[hybrid DFT (HSE06)] BaKAs (P-62m, hexagonal): computed band gap = 1.19 eV